Compound, System, Functional, Remark, "Layer-averaged cation Bader charge (cation layer 7, numbered from the positive face of the polarisation) [e]", "Layer-averaged cation Bader charge (cation layer 8, numbered from the positive face of the polarisation) [e]"
"slab model of the orthorhombic Pca21 ZrO2 (011) surface (free-standing, 8 cation layers)", "polar axis c, with 4 H2O taken up on each face per 38 Å² cell", r2SCAN+rVV10, not checked against measurements, 2.68, 2.70